According to r2SCAN, of the electrons alone, at long wavelengths, ScGaO3 in P63cm has a birefringence of 0.016 and a refractive index of 2.041. At the r2SCAN+rVV10 level, the (201) surface of Ca15Mg6Sb4As2S12 in C2/m shows a surface energy of 0.52 J/m². At the r2SCAN meta-GGA level, TiNiSi-type NbOsSi(210) surface shows a work function of 4.65 eV. At the r2SCAN meta-GGA level, Ni5Zn6Ga2(110) surface in I-43m shows an adsorption energy of whole H2O in r2SCAN of -0.41 eV. According to r2SCAN meta-GGA, a neutral missing nitrogen atom (v(N)) in Zn3Sc2N4 in P6_3/mmc has a change of the net moment by a vacancy of 1 μB. According to r2SCAN+U, Ga3CrO6 in P-4m2 has a shear modulus of 84 GPa and a Young's modulus of 218 GPa. According to r2SCAN+rVV10, TlIn2F7(010) surface in Cmmm has a surface energy of 0.46 J/m². At the r2SCAN meta-GGA level, S in dilute solid solution in Mo8Si15S in P4mm shows a heat of solution of the dopant of 1.16 eV, a heat of solution of the dopant at saturation of 2.47 eV and a change of volume by one atom of the dopant of 0.9 Å³.